α-cristobalite SiO2(101) with 4.9 single silanols per nm², band of the bend of OH bonded to Hf and Si (one mode per cell) at the reacting site after the step O-HfCl3* + H2O2 → O-HfCl2(OOH)* + HCl (earlier: HfCl4 binds at O-H and loses Cl as HCl), 1.6 nm² cell / HSE06-D3(BJ) (remark: such values missed their lab check in r2SCAN+rVV10; the product may have lower forms) / harmonic frequency ω 1172 1/cm